TiNbS₄ (Cmmm, #65), (1 0 0) face, film 12.5 angstroms in thickness; RPBE; work function 5.22 eV
anticotunnite Rb₂S, (0 1 0) face, film 10.1 angstroms in thickness; RPBE; ionization energy 2.77 eV